Relaxed structures from a DFT study of these cases:
- a bilayer of α-In2Se3-type Al2Se3 (fourfold side down) on α-In2Se3-type Al2Se3 (fourfold side up) in AcBbA BcCaB stacking; sites lettered from the bottom, anions in capitals
- a bilayer of α-In2Se3-type Al2Se3 (fourfold side down) on α-In2Se3-type Al2Se3 (fourfold side up) midway between AcBbA BcCaB and AcBbA CaAbC stacking; sites lettered from the bottom, anions in capitals
- a bilayer of α-In2Se3-type Al2Se3 (fourfold side down) on α-In2Se3-type Al2Se3 (fourfold side up) in AcBbA AbBcA stacking; sites lettered from the bottom, anions in capitals
- a bilayer of α-In2Se3-type Al2Se3 (fourfold side down) on α-In2Se3-type Al2Se3 (fourfold side up) sliding from AcBbA BcCaB to AcBbA CaAbC stacking; sites lettered from the bottom, anions in capitals
- a bilayer of α-In2Se3-type Al2Se3 (fourfold side down) on α-In2Se3-type Al2Se3 (fourfold side up) with its upper layer shifted 1/6 of the cell's long diagonal from AcBbA AbBcA stacking; sites lettered from the bottom, anions in capitals
- a bilayer of α-In2Se3-type Al2Se3 (fourfold side down) on α-In2Se3-type Al2Se3 (fourfold side up) with its upper layer shifted 5/12 of the cell's long diagonal from AcBbA AbBcA stacking; sites lettered from the bottom, anions in capitals

They can include metastable forms, forms that only their symmetry keeps from distorting, and reference structures, such as a clean host or a free molecule. Many lattices were held, and may come from another functional.

A free-standing sheet (4 Al and 6 Se atoms), relaxed in r2SCAN+rVV10:
10
Lattice="3.2459 -1.874 0 3.2459 1.874 0 0 0 30" pbc="T T F"
Se 0 0 6.799
Al 4.328 0 8.005
Se 2.164 0 9.592
Al 2.164 0 11.892
Se 0 0 13.007
Se 0 0 16.993
Al 2.164 0 18.108
Se 2.164 0 20.408
Al 4.328 0 21.995
Se 0 0 23.201

A free-standing sheet (4 Al and 6 Se atoms), relaxed in r2SCAN+rVV10 with the layers' lateral shift held:
10
Lattice="3.2459 -1.874 0 3.2459 1.874 0 0 0 30" pbc="T T F"
Se 0.053 0 6.955
Al 4.385 0 8.161
Se 2.184 0 9.749
Al 2.101 0 12.049
Se 6.425 0 13.163
Se 1.141 0 16.837
Al 3.3 0 17.951
Se 3.23 0 20.251
Al 5.36 0 21.839
Se 1.035 0 23.045

A free-standing sheet (4 Al and 6 Se atoms), relaxed in r2SCAN+rVV10:
10
Lattice="3.2459 -1.874 0 3.2459 1.874 0 0 0 30" pbc="T T F"
Se 0 0 7.11
Al 4.328 0 8.316
Se 2.164 0 9.902
Al 2.164 0 12.203
Se 0 0 13.317
Se 2.164 0 16.683
Al 4.328 0 17.797
Se 4.328 0 20.098
Al 0 0 21.684
Se 2.164 0 22.89

A free-standing sheet (4 Al and 6 Se atoms), relaxed in r2SCAN+rVV10 with the layers' lateral shift held:
10
Lattice="3.2459 -1.874 0 3.2459 1.874 0 0 0 30" pbc="T T F"
Se 6.471 0 7.097
Al 4.306 0 8.302
Se 2.157 0 9.889
Al 2.188 0 12.189
Se 0.025 0 13.302
Se 2.681 0 16.698
Al 4.848 0 17.811
Se 4.875 0 20.111
Al 0.561 0 21.697
Se 2.724 0 22.903

A free-standing sheet (4 Al and 6 Se atoms), relaxed in r2SCAN+rVV10 with the layers' lateral shift held:
10
Lattice="3.2459 -1.874 0 3.2459 1.874 0 0 0 30" pbc="T T F"
Se 6.49 0 7.04
Al 4.326 0 8.246
Se 2.163 0 9.833
Al 2.167 0 12.134
Se 0.002 0 13.248
Se 3.248 0 16.752
Al 5.413 0 17.866
Se 5.408 0 20.167
Al 1.08 0 21.754
Se 3.244 0 22.96

A free-standing sheet (2 Al and 3 Se atoms), relaxed in r2SCAN+rVV10:
5
Lattice="3.2232 -1.874 0 3.2232 1.874 0 0 0 21" pbc="T T F"
Se 0.006 0 7.39
Al 2.16 0 8.511
Se 2.146 0 10.811
Al 4.288 0 12.4
Se 6.441 0 13.61

A free-standing sheet (2 Al and 3 Se atoms), relaxed in r2SCAN+rVV10:
5
Lattice="3.2686 -1.874 0 3.2686 1.874 0 0 0 21" pbc="T T F"
Se 6.529 0 7.403
Al 2.166 0 8.511
Se 2.181 0 10.812
Al 4.37 0 12.397
Se 0.008 0 13.598

A free-standing sheet (4 Al and 6 Se atoms), relaxed in rev-vdW-DF2:
10
Lattice="3.2604 -1.8824 0 3.2604 1.8824 0 0 0 30" pbc="T T F"
Se 0 0 6.777
Al 4.347 0 8.004
Se 2.174 0 9.588
Al 2.174 0 11.912
Se 0 0 13.052
Se 0 0 16.948
Al 2.174 0 18.088
Se 2.174 0 20.412
Al 4.347 0 21.996
Se 0 0 23.223

A free-standing sheet (4 Al and 6 Se atoms), relaxed in rev-vdW-DF2 with the layers' lateral shift held:
10
Lattice="3.2604 -1.8824 0 3.2604 1.8824 0 0 0 30" pbc="T T F"
Se 0.065 0 6.935
Al 4.417 0 8.162
Se 2.202 0 9.748
Al 2.094 0 12.069
Se 6.436 0 13.209
Se 1.158 0 16.791
Al 3.326 0 17.931
Se 3.239 0 20.253
Al 5.375 0 21.838
Se 1.031 0 23.065

A free-standing sheet (4 Al and 6 Se atoms), relaxed in rev-vdW-DF2:
10
Lattice="3.2604 -1.8824 0 3.2604 1.8824 0 0 0 30" pbc="T T F"
Se 0 0 7.082
Al 4.347 0 8.309
Se 2.174 0 9.893
Al 2.174 0 12.217
Se 0 0 13.356
Se 2.174 0 16.644
Al 4.347 0 17.783
Se 4.347 0 20.107
Al 0 0 21.69
Se 2.174 0 22.918

A free-standing sheet (4 Al and 6 Se atoms), relaxed in rev-vdW-DF2 with the layers' lateral shift held:
10
Lattice="3.2604 -1.8824 0 3.2604 1.8824 0 0 0 30" pbc="T T F"
Se 6.499 0 7.051
Al 4.324 0 8.279
Se 2.164 0 9.863
Al 2.201 0 12.186
Se 0.028 0 13.326
Se 2.693 0 16.674
Al 4.869 0 17.814
Se 4.898 0 20.137
Al 0.563 0 21.721
Se 2.736 0 22.948

A free-standing sheet (4 Al and 6 Se atoms), relaxed in rev-vdW-DF2 with the layers' lateral shift held:
10
Lattice="3.2604 -1.8824 0 3.2604 1.8824 0 0 0 30" pbc="T T F"
Se 6.518 0 7.028
Al 4.345 0 8.255
Se 2.171 0 9.838
Al 2.178 0 12.162
Se 0.003 0 13.302
Se 3.263 0 16.698
Al 5.438 0 17.838
Se 5.432 0 20.162
Al 1.084 0 21.745
Se 3.258 0 22.972

A free-standing sheet (2 Al and 3 Se atoms), relaxed in rev-vdW-DF2:
5
Lattice="3.2375 -1.8824 0 3.2375 1.8824 0 0 0 21" pbc="T T F"
Se 0.004 0 7.357
Al 2.167 0 8.502
Se 2.155 0 10.824
Al 4.31 0 12.411
Se 6.472 0 13.643

A free-standing sheet (2 Al and 3 Se atoms), relaxed in rev-vdW-DF2:
5
Lattice="3.2832 -1.8824 0 3.2832 1.8824 0 0 0 21" pbc="T T F"
Se 6.56 0 7.37
Al 2.177 0 8.502
Se 2.193 0 10.826
Al 4.387 0 12.408
Se 0.005 0 13.63

A free-standing sheet (4 Al and 6 Se atoms), relaxed in optB86b-vdW:
10
Lattice="3.2573 -1.8806 0 3.2573 1.8806 0 0 0 30" pbc="T T F"
Se 0 0 6.777
Al 4.343 0 8.006
Se 2.172 0 9.589
Al 2.172 0 11.912
Se 0 0 13.054
Se 0 0 16.946
Al 2.172 0 18.088
Se 2.172 0 20.411
Al 4.343 0 21.994
Se 0 0 23.223

A free-standing sheet (4 Al and 6 Se atoms), relaxed in optB86b-vdW with the layers' lateral shift held:
10
Lattice="3.2573 -1.8806 0 3.2573 1.8806 0 0 0 30" pbc="T T F"
Se 0.066 0 6.934
Al 4.414 0 8.163
Se 2.201 0 9.747
Al 2.09 0 12.068
Se 6.429 0 13.21
Se 1.158 0 16.79
Al 3.324 0 17.932
Se 3.234 0 20.253
Al 5.369 0 21.838
Se 1.029 0 23.066

A free-standing sheet (4 Al and 6 Se atoms), relaxed in optB86b-vdW:
10
Lattice="3.2573 -1.8806 0 3.2573 1.8806 0 0 0 30" pbc="T T F"
Se 0 0 7.078
Al 4.343 0 8.307
Se 2.172 0 9.89
Al 2.172 0 12.213
Se 0 0 13.354
Se 2.172 0 16.646
Al 4.343 0 17.787
Se 4.343 0 20.11
Al 0 0 21.693
Se 2.172 0 22.922

A free-standing sheet (4 Al and 6 Se atoms), relaxed in optB86b-vdW with the layers' lateral shift held:
10
Lattice="3.2573 -1.8806 0 3.2573 1.8806 0 0 0 30" pbc="T T F"
Se 6.493 0 7.047
Al 4.32 0 8.276
Se 2.162 0 9.859
Al 2.198 0 12.182
Se 0.028 0 13.324
Se 2.69 0 16.676
Al 4.864 0 17.818
Se 4.894 0 20.141
Al 0.563 0 21.724
Se 2.733 0 22.953

A free-standing sheet (4 Al and 6 Se atoms), relaxed in optB86b-vdW with the layers' lateral shift held:
10
Lattice="3.2573 -1.8806 0 3.2573 1.8806 0 0 0 30" pbc="T T F"
Se 6.512 0 7.024
Al 4.34 0 8.253
Se 2.169 0 9.836
Al 2.176 0 12.159
Se 0.003 0 13.301
Se 3.26 0 16.699
Al 5.433 0 17.841
Se 5.427 0 20.164
Al 1.083 0 21.747
Se 3.255 0 22.976

A free-standing sheet (2 Al and 3 Se atoms), relaxed in optB86b-vdW:
5
Lattice="3.2345 -1.8806 0 3.2345 1.8806 0 0 0 21" pbc="T T F"
Se 0.003 0 7.356
Al 2.165 0 8.503
Se 2.153 0 10.825
Al 4.306 0 12.411
Se 6.467 0 13.644

A free-standing sheet (2 Al and 3 Se atoms), relaxed in optB86b-vdW:
5
Lattice="3.2801 -1.8806 0 3.2801 1.8806 0 0 0 21" pbc="T T F"
Se 6.554 0 7.369
Al 2.175 0 8.503
Se 2.191 0 10.827
Al 4.382 0 12.407
Se 0.005 0 13.632

A free-standing sheet (2 Al and 3 Se atoms), relaxed in LDA with the lattice free:
5
Lattice="3.2142 -1.8557 0 3.2142 1.8557 0 0 0 21" pbc="T T F"
Se 0 0 7.393
Al 2.143 0 8.524
Se 2.143 0 10.826
Al 4.286 0 12.38
Se 0 0 13.598

A free-standing sheet (4 Al and 6 Se atoms), relaxed in LDA:
10
Lattice="3.2142 -1.8557 0 3.2142 1.8557 0 0 0 30" pbc="T T F"
Se 0 0 6.854
Al 4.286 0 8.072
Se 2.143 0 9.625
Al 2.143 0 11.927
Se 0 0 13.061
Se 0 0 16.939
Al 2.143 0 18.073
Se 2.143 0 20.375
Al 4.286 0 21.928
Se 0 0 23.146

A free-standing sheet (4 Al and 6 Se atoms), relaxed in LDA with the layers' lateral shift held:
10
Lattice="3.2142 -1.8557 0 3.2142 1.8557 0 0 0 30" pbc="T T F"
Se 0.043 0 7.011
Al 4.331 0 8.229
Se 2.164 0 9.783
Al 2.089 0 12.084
Se 6.372 0 13.218
Se 1.12 0 16.782
Al 3.26 0 17.916
Se 3.197 0 20.217
Al 5.317 0 21.771
Se 1.034 0 22.989

A free-standing sheet (4 Al and 6 Se atoms), relaxed in LDA:
10
Lattice="3.2142 -1.8557 0 3.2142 1.8557 0 0 0 30" pbc="T T F"
Se 0 0 7.193
Al 4.286 0 8.41
Se 2.143 0 9.964
Al 2.143 0 12.266
Se 0 0 13.4
Se 2.143 0 16.6
Al 4.286 0 17.734
Se 4.286 0 20.036
Al 0 0 21.59
Se 2.143 0 22.807

A free-standing sheet (4 Al and 6 Se atoms), relaxed in LDA with the layers' lateral shift held:
10
Lattice="3.2142 -1.8557 0 3.2142 1.8557 0 0 0 30" pbc="T T F"
Se 6.409 0 7.159
Al 4.265 0 8.376
Se 2.132 0 9.93
Al 2.168 0 12.232
Se 0.026 0 13.366
Se 2.657 0 16.634
Al 4.803 0 17.768
Se 4.829 0 20.07
Al 0.552 0 21.624
Se 2.694 0 22.841

A free-standing sheet (4 Al and 6 Se atoms), relaxed in LDA with the layers' lateral shift held:
10
Lattice="3.2142 -1.8557 0 3.2142 1.8557 0 0 0 30" pbc="T T F"
Se 6.426 0 7.13
Al 4.283 0 8.348
Se 2.141 0 9.901
Al 2.147 0 12.203
Se 0.003 0 13.338
Se 3.217 0 16.662
Al 5.361 0 17.797
Se 5.355 0 20.099
Al 1.069 0 21.652
Se 3.212 0 22.87

A free-standing sheet (2 Al and 3 Se atoms), relaxed in LDA:
5
Lattice="3.2142 -1.8557 0 3.2142 1.8557 0 0 0 30" pbc="T T F"
Se 0 0 11.898
Al 2.143 0 13.029
Se 2.143 0 15.331
Al 4.286 0 16.885
Se 0 0 18.102

A free-standing sheet (2 Al and 3 Se atoms), relaxed in LDA:
5
Lattice="3.1917 -1.8557 0 3.1917 1.8557 0 0 0 21" pbc="T T F"
Se 0.003 0 7.391
Al 2.136 0 8.529
Se 2.124 0 10.83
Al 4.25 0 12.387
Se 6.382 0 13.609

A free-standing sheet (2 Al and 3 Se atoms), relaxed in LDA:
5
Lattice="3.2367 -1.8557 0 3.2367 1.8557 0 0 0 21" pbc="T T F"
Se 6.47 0 7.405
Al 2.149 0 8.53
Se 2.162 0 10.832
Al 4.322 0 12.383
Se 0.002 0 13.596

A free-standing sheet (4 Al and 6 Se atoms), relaxed in r2SCAN+rVV10 with the layers' lateral shift held:
10
Lattice="3.2459 -1.874 0 3.2459 1.874 0 0 0 30" pbc="T T F"
Se 3.242 1.83 7.026
Al 4.324 -0.047 8.232
Se 2.161 -0.017 9.819
Al 2.169 0.052 12.119
Se 3.251 -1.817 13.233
Se 3.251 0.412 16.767
Al 5.415 0.416 17.881
Se 5.407 0.486 20.181
Al 1.078 0.516 21.768
Se 3.242 0.513 22.974
